atomic H adsorbed on Si-terminated MnP-type RhSi(011) (axes b < a < c) precovered with 4.4 CH2CHCH2 per nm², surface cell area 1.58 nm² by rev-vdW-DF2 -> shortest adsorbate-to-substrate H–Rh bond distance 1.60 Å